First-principles data

monoclinic Zr-Co-Ga compound Zr₂CoGa (P2₁/m); DFT-LDA (remark: doubtful: it includes the strain energy of another functional's geometry); E_f -0.5 eV/atom
orthorhombic Ti-Cu-Ag-Al compound TiCu₃AgAl (Amm2); DFT (PBEsol); E_f -0.1 eV/atom
LaCu2Zn4 (I4/mmm); r2SCAN meta-GGA; E_f -0.2 eV/atom
monoclinic Zn₅S₂SeTe₂ (Cm); r2SCAN meta-GGA; E_f -0.8 eV/atom
monoclinic In₄TeS (C2/m); PET-OMAD-S (machine-learned potential); E_f -0.2 eV/atom
orthorhombic InGa₂N₂As (Imm2); r²SCAN+SOC (remark: doubtful: it includes the strain energy of another functional's geometry); E_f -0.2 eV/atom
monoclinic Sr₃CaIr₂Au₂In₈ (Cm); PET-OMat-S (machine-learned potential); E_f -0.5 eV/atom
monoclinic Zr₂TiSe₃Te₃ (Cm); rVV10; E_f -1.0 eV/atom
monoclinic Bi₂Sb₃GaTe₉ (Cm); optPBE-vdW (remark: doubtful: it includes the strain energy of another functional's geometry); E_f -0.1 eV/atom
TiHfPt2Se8 (P2/m); r²SCAN+D3(BJ); E_f -0.8 eV/atom
monoclinic Co-Pd-Pt-Ni compound Co₂PdPtNi₈ (C2/m); SevenNet-0 (machine-learned potential); E_f 0.0 eV/atom
Ga2SiS (I-42d); vdW-DF-cx (remark: doubtful: it includes the strain energy of another functional's geometry); E_f -0.3 eV/atom
tetragonal W-Ru-Ni compound W₂RuNi (I4/mmm); rev-vdW-DF2 (remark: doubtful: it includes the strain energy of another functional's geometry); E_f 0.0 eV/atom
tetragonal Rh₄Ni₂In₂BC (I4/mmm); PET-OMat-S (machine-learned potential); E_f -0.2 eV/atom
LaCoBN (P4/nmm); BLYP (remark: doubtful: it includes the strain energy of another functional's geometry); E_f -0.9 eV/atom
orthorhombic Ti₃Se (titanium selenide) (Cmcm); r2SCAN meta-GGA; E_f -0.7 eV/atom